First-principles data

At the r²SCAN ΔSCF on r²SCAN+rVV10 geometries level, a surface Ru atom (bonded to O and 9 Ru, and to N of the adsorbate; 0.9 Å below the adsorbate-free surface's top heavy atom; one of 2 alike) beside intact adsorbed Hf(NEtMe)4 on Ru(0001) slab with an ordered (2×2) overlayer of O adatoms in threefold hcp positions (¼ monolayer) (coverage 0.57 per nm²) (remark: its lab check passed, but had no case like this) shows a core-level Ru 3d5/2 binding energy (from the Fermi level, calibrated to one measured line) of 280.13 eV, a core-level Ru 3d5/2 binding-energy shift (relative to the substrate's own line) of 0.14 eV, an initial-state part of the Ru 3d5/2 shift (relative to the substrate's own line) of 0.14 eV and a final-state (screening) part of the Ru 3d5/2 shift (relative to the substrate's own line) of 0.00 eV.